Computed values

With PBEsol on r2SCAN+rVV10 geometries, we obtain for a polar o-phase (Pca21) ZrO2 (111) film with 8 layers of metal ions and vacuum on both sides (polar c axis, OH⁻ groups added to the positive face and H⁺ ions to the negative face, 1 of each per 46 Å² surface cell) (remark: not checked against measurements) a γ_surf (mean of both faces, relative to the crystal and free H2O at 0 K) of 0.93 J/m^2, an excess energy over the bulk monoclinic (P21/c) polymorph and free H2O molecules at 0 K of 218.5 meV per cation, an energy of the uncleaved crystal above the bulk monoclinic phase (space group P21/c) of 52.3 meV per cation and a reaction energy relative to the bare film per pair of charges added to the surfaces, with uptake of H2O (negative if favorable) of -2.550 eV.
With r2SCAN+rVV10, we obtain for a t-Hf0.5Zr0.5O2 (001) slab in vacuum (P42/nmc, 6 cation layers) (Miller indices referred to a 3.6 × 3.6 × 5.2 Å cell, alternating Hf and Zr planes, 2×1 supercell, clean surfaces) (remark: not checked against measurements; it may have no barrier to the lower form; only metastable) a γ_surf (mean of both faces) of 1.70 J/m^2, a total energy relative to the bulk m-phase (P21/c) of 548.3 meV per cation, an energy relative to the most stable structure found for this film of 32 meV per cation and an abs(E_vac(top face) − E_vac(bottom face)) of 0.00 eV.
With HSE06 on r2SCAN+rVV10 geometries, we obtain for a freestanding polar orthorhombic (Pmn2_1) HfO2 (100) slab with 5 cation layers (bare slab, Miller indices for a 3.4 × 5.1 × 3.8 Å cell) (remark: not checked against measurements) a γ_surf (mean of both faces) of 1.89 J/m^2, a total energy relative to the bulk m-phase (P21/c) of 1051.3 meV per cation, an energy of the uncleaved crystal above the bulk monoclinic phase (space group P21/c) of 135.6 meV per cation and an abs(E_vac(top face) − E_vac(bottom face)) of 0.00 eV.
Calculations on a free-standing (101)-oriented anatase TiO2 film (I41/amd, 4 cation layers thick) (biaxially strained by -2%, no adsorbates) with r2SCAN on r2SCAN+rVV10 geometries (remark: not checked against measurements) yield a γ_surf (mean of both faces, relative to the equally strained crystal) of 0.66 J/m^2 and an abs(E_vac(top face) − E_vac(bottom face)) of 0.01 eV.